Calculated properties

Calculations on pyrochlore Nd2Zr2O7 with DFT (PBE) (remark: the highest polar mode's) yield a TO phonon frequency at Γ of 474 1/cm.
Calculations on rock salt SrS in Fm-3m with DFT (PBE) yield a TO phonon frequency at Γ of 172 1/cm. As measured, it has a zone-centre TO phonon of 194 cm⁻¹ (NaCl type).
With PBE0, we obtain for 2H-WSe2 in P6_3/mmc (remark: the highest polar mode's) a TO phonon frequency at Γ of 320 1/cm.
With vdW-DF-cx, we obtain for Si a TO phonon frequency at Γ of 509 1/cm and a LO phonon frequency at Γ of 509 1/cm. When Si (Fd-3m) is measured, the zone-centre TO phonon is 520 cm⁻¹ (diamond, single crystal, Raman) and the zone-centre LO phonon is 520 cm⁻¹ (Raman scattering).
With MS2, we obtain for InP a TO phonon frequency at Γ of 299 1/cm. Experimentally, it has a zone-centre TO phonon of 307 cm⁻¹ (300 K).
Calculations on rock-salt CoO in Fm-3m with vdW-DF-cx (remark: the mean of the levels into which its lower symmetry splits it) yield a TO phonon frequency at Γ of 369 1/cm. When CoO (Fm-3m) is measured, the zone-centre TO phonon is 347 cm⁻¹ (rock-salt, neutron scattering).
With r2SCAN+rVV10, we obtain for MgO a TO phonon frequency at Γ of 406 1/cm. In the lab, MgO (Fm-3m) shows a zone-centre TO phonon of 398 cm⁻¹ (rock-salt).
With PBE+D3, we obtain for Sc3CrO6 in R-3 (remark: the highest polar mode's) a TO phonon frequency at Γ of 616 1/cm.
Calculations on layered LiCoO2 in R-3m with DFT (PBE) (remark: the highest polar mode's) yield a TO phonon frequency at Γ of 522 1/cm.
With r2SCANh, we obtain for spinel ZnGa2O4 in Fd-3m (remark: the highest polar mode's) a TO phonon frequency at Γ of 568 1/cm.
Calculations on rock salt EuS with rVV10 yield a TO phonon frequency at Γ of 207 1/cm. As measured, it has a zone-centre TO phonon of 178.4 cm⁻¹ (cubic, IR measurement).
With r2SCAN+rVV10, we obtain for bismuthinite (Bi2S3) (remark: the highest polar mode's) a TO phonon frequency at Γ of 305 1/cm.
Calculations on double perovskite Cs2NaFeCl6 in Fm-3m with RPBE (remark: the highest polar mode's) yield a TO phonon frequency at Γ of 198 1/cm.
With hybrid DFT (HSE06), we obtain for Li2GeO3 in Cmc2_1 (remark: the highest polar mode's) a TO phonon frequency at Γ of 820 1/cm.
Calculations on KPb2Cl5 in P21/c with r2SCAN+D4 (remark: it relaxed far from the starting structure; the highest polar mode's) yield a TO phonon frequency at Γ of 218 1/cm.
With PBE+D3, we obtain for monoclinic NiWO4 (remark: the highest polar mode's) a TO phonon frequency at Γ of 807 1/cm.
With BLYP, we obtain for Li2ZrF6 in P-31m (remark: the highest polar mode's) a TO phonon frequency at Γ of 467 1/cm.
With RPBE, we obtain for fluorite CdF2 in Fm-3m a TO phonon frequency at Γ of 168 1/cm. Measurements on it find a zone-centre TO phonon of 202 cm⁻¹ (fluorite, infrared-active F1u mode).
Calculations on matlockite-type BiOI with DFT (LDA) (remark: the highest polar mode's) yield a TO phonon frequency at Γ of 440 1/cm.
Calculations on TmPO4 in I41/amd with hybrid DFT (HSE06) (remark: the highest polar mode's) yield a TO phonon frequency at Γ of 1081 1/cm.
Calculations on NaI in Fm-3m with SCAN yield a TO phonon frequency at Γ of 119 1/cm. Measurements on it find a zone-centre TO phonon of 117 cm⁻¹ (infrared reflectivity oscillator fit).
With r2SCAN+D3, we obtain for SrFe12O19 in P6_3/mmc (remark: D3 may have made this false; the highest polar mode's) a TO phonon frequency at Γ of 671 1/cm.
Calculations on orthorhombic perovskite NdGaO3 with DFT (PBEsol) (remark: the highest polar mode's) yield a TO phonon frequency at Γ of 578 1/cm.
Calculations on chalcostibite CuSbS2 with DFT (PBEsol) (remark: the highest polar mode's) yield a TO phonon frequency at Γ of 343 1/cm.
With r2SCAN+D3, we obtain for perovskite KMgF3 in Pm-3m (remark: the highest polar mode's) a TO phonon frequency at Γ of 490 1/cm.
Calculations on Ca(OH)2 in P-3m1 with PBE0 (remark: the highest polar mode's) yield a TO phonon frequency at Γ of 3874 1/cm.
Calculations on anatase (TiO2) with DFT (PBEsol) (remark: the highest polar mode's) yield a TO phonon frequency at Γ of 418 1/cm.
Calculations on wulfenite (PbMoO4) in I41/a with DFT (PBE) (remark: the highest polar mode's) yield a TO phonon frequency at Γ of 744 1/cm.
Calculations on chalcopyrite CuGaS2 in I-42d with revPBE (remark: the highest polar mode's) yield a TO phonon frequency at Γ of 330 1/cm.
With revPBE+D3, we obtain for tetragonal AgGaS2 (remark: the highest polar mode's) a TO phonon frequency at Γ of 369 1/cm.
Calculations on Cs2AgBiBr6 double perovskite with PBE+D3 (remark: the highest polar mode's) yield a TO phonon frequency at Γ of 142 1/cm.
Calculations on rock salt NaF in Fm-3m with vdW-DF2 yield a TO phonon frequency at Γ of 246 1/cm. In experiments on it, the zone-centre TO phonon is 234 cm⁻¹.